Computed values

amorphous SiO2 with 4.1 OH/nm², reaction O-H* + Mo(NMe2)4 → O-Mo(NMe2)3* + HNMe2 (Mo(NMe2)4 = tetrakis(dimethylamido)molybdenum) at a full inhibitor layer of acetic acid (bound by AcOH + OH* → C2H3O2* + H2O; 3.4 per nm²), at a gas pressure of 10 Pa, in a 1.45 nm² simulation cell | transition-state theory on HSE06-D3(BJ)//r²SCAN+rVV10 (remark: not checked against measurements; from a constrained structure, not a true saddle; one patch of a glass that a learned potential made; the slab has a lower form; with estimated vibrations) | log10(k/s⁻¹) from the adsorbed state at 250 °C: 2.2
gaseous SnCl4(PMe3), name: tetrachloro(trimethylphosphine)tin | ωB97M-V without VV10//ωB97X-D3(BJ) (remark: not checked against measurements) | isotropic static electronic polarizability: 23.6 Å3
IrAl (space group Pm-3m), free-standing 0.64 nm thick (110) film, 3 atomic layers, with 7.9 N atoms/nm² adsorbed in an ordered layer on the top face | r2SCAN meta-GGA (remark: the adsorbed layer is unstable against desorbing as molecules) | optimized spacing between layers 1 and 2, counted from the top surface: 2.245 angstrom | optimized spacing between layers 2 and 3, counted from the top surface: 2.089 angstrom
wurtzite GaN with Be on 6.25% of the cation sites and compensating vacancies on 2.08% of the N sites, zero stress, one Ga45Be3N47 special quasirandom structure (SQS), single-domain | r2SCAN meta-GGA (remark: the same calculation in r2SCAN+rVV10 missed its lab check) | d33 piezoelectric coefficient: 2.5 pm/V | d31 piezoelectric coefficient: -1.3 pm/V | d15 piezoelectric coefficient: -2.8 pm/V | effective piezoelectric coefficient d33,f of a clamped film along c: 1.92 pm/V
dissociative electron attachment to gas-phase SnH2Br yielding SnHBr⁻ + H | r²SCAN-D4//ωB97X-D3(BJ) (remark: not checked against measurements) | thermochemical onset at 0 K: 0.10 eV
MgZn2-type LuRe2, after r2SCAN structural relaxation | PBEsol + Boltzmann transport with a constant relaxation time (remark: the same calculation in r2SCAN missed its lab check on Hall coefficients for a constant mean free path; the mean Hall coefficient's sign depends on the scattering that is assumed) | ordinary R_H at 295 K (H ∥ a, low-field limit, negative if electron-like): 0.318 ×10⁻¹⁰ m³/C | low-field ordinary R_H (295 K, H ∥ c): 6.32 ×10⁻¹⁰ m³/C | orientationally averaged weak-field ordinary Hall coefficient at 295 K: 2.32 ×10⁻¹⁰ m³/C
gaseous InCl2(OH2), name: aquadichloroindium | ωB97X-D3(BJ) | ZPE correction: 0.730 eV | harmonic frequency of the softest vibrational mode: 82 cm-1 | ω_max (harmonic): 3866 cm-1
decomposition of adsorbed NH2NH to adsorbed NH2 and adsorbed NH on the Ru(10-11) surface | non-spin-polarized r²SCAN+rVV10//rev-vdW-DF2 in VASP (remark: the same calculation in rev-vdW-DF2 missed its lab check; these minima needn't be the lowest) | ΔE‡_fwd relative to the local minimum adjoining the TS on the reactant side: 0.606 eV | reverse barrier from the local minimum just after the transition state: 2.249 eV